Simulation summary

an O vacancy holding one H in amorphous InGaZnO4 of low density (5.24 g/cm³), charge -1, with H bonded to Ga at 1.68 Å, Zn at 1.97 Å, and 2.55 Å from the nearest O / DFT (r2SCAN) (remark: a learned potential made the glass; this method's wavenumbers just missed their lab check) / ω_max of H (harmonic) 1356 cm-1 / net atomic charge of H from Bader analysis -0.48 e